{"compound": "hexagonal dilithium peroxide", "space_group": "P63/mmc", "method": "PBEsol, with HSE06's band energies", "μ_e ⊥ c (tetragonal, trigonal or hexagonal) [cm2/V·s]": 12}